Crystal, Symmetry, System, Theory, Remark, Result
V8Ga2C3N3, P-3m1, "boron replacing carbon (B_{C}) (site 1 of 2), doped with 11.1% boron", DFT-PBEsol, -, density of states within about 0.4 eV of the Fermi energy 0.603 states/eV per atom
fcc Ni, -, "neutral native nickel interstitial (Ni_{i}), simulation box of 27 atoms", DFT-PBEsol, -, density of states within about 0.4 eV of the Fermi energy 1.514 states/eV per atom; spin polarization near the Fermi level -56.02 %; cell spin magnetic moment 16.1 μB; maximum spin magnetic moment on a single atom 0.651 μB
YSc2In3N6, P4/mmm, "lanthanum replacing yttrium (La_{Y}), site fraction 1/4", DFT (r2SCAN), -, ΔE_sub 2.3 eV
Zr2AlC, R-3m, "(11-20)-oriented surface, 9.9 Å thin film", TASK, -, work function Φ 2.4 eV
Nb3WSi2C6, P3m1, "tin replacing silicon (Sn_{Si}) (site 1 of 2), site fraction 1/6", DFT (r2SCAN), -, density of states within about 0.4 eV of the Fermi energy 0.390 states/eV per atom
MgZn2SSe2, Imm2, -, hybrid DFT (HSE06), -, calculated widest band gap in the vicinity of the Fermi level 2.876 eV; calculated energy gap between occupied and unoccupied states 2.876 eV
Ca3LaRh4Sn8, Cm, -, PET-OMat-S (machine-learned potential), -, transverse wave speed cT in a polycrystalline solid 1.923 km s⁻¹; elastic-constant Debye temperature TD 224.8 K
AgNi2GaF8, Cmmm, "neutral silver-on-nickel antisite (Ag_{Ni}), simulation box of 24 atoms", DFT (r2SCAN), "doubtful: the moment doesn't fit the electron count, so bands are partly filled on this k-mesh", cell spin magnetic moment 6.117 μB; maximum spin magnetic moment on a single atom 1.773 μB